Calculated properties

With r2SCAN+SOC, we obtain for a (010) slab of AsSc4Te4 (space group C2/m) (film thickness 4.0 Å) a density of states within about 0.2 eV of the Fermi level of 0.582 states/eV per atom.
With MGGAC, we obtain for the (110) surface of KBaSb (space group F-43m) (11.5 Å film) an electron affinity of 1.57 eV.
Calculations on As replacing Te in K2Na2SeTe (space group P4mm) (site fraction 1/8) with PBEsol+D3(BJ) yield a net spin moment of the cell of 0.999 μB and a largest spin moment on one atom of 0.295 μB.
Calculations on CuGaOS (space group P21/c) with r2SCAN (remark: doubtful) yield a hole mass (harmonic mean over directions) of 0.552 m_e.
With optB88-vdW, we obtain for NSc3Zn (space group R-3c) (remark: doubtful: it includes the strain energy of another functional's geometry) a formation energy of -1.21 eV per atom.
With r2SCAN, we obtain for Y6Ga2Se9S3 (space group P1) a computed band gap of 1.91 eV.
Calculations on CoHf3Nb3Sb2 (space group P-62m) with r2SCAN yield a density of states within about 0.4 eV of the Fermi level of 0.510 states/eV per atom, a shear modulus (Hill average) of 77.72 GPa, a Young's modulus (Hill average) of 199.8 GPa, an elastic constant C11 of 262.1 GPa, an elastic constant C12 of 120.1 GPa and an elastic constant C13 of 97.13 GPa.
With PET-MAD-S 1.6 (machine-learned potential), we obtain for AsBa2GeN (space group P21/m) (remark: without LO-TO splitting) a highest zone-center phonon frequency of 648 cm⁻¹.
Calculations on a (11-20) slab of Au3Sr (space group R-3m) (film thickness 7.0 Å) with PBEsol yield a surface energy of 0.86 J/m².
Calculations on the (100) surface of CsHO (space group Pnma) (11.0 Å film) with r2SCAN yield an electron affinity of 0.40 eV.
With r2SCAN+SOC, we obtain for Pt2RuSc3 (space group P-3m1) a density of states within about 0.2 eV of the Fermi level of 0.582 states/eV per atom.
With TM, we obtain for a (11-20) slab of Au2Ge2MgSr (space group P-3m1) (film thickness 6.6 Å) (remark: doubtful: it includes the strain energy of another functional's geometry) a surface energy of 1.04 J/m².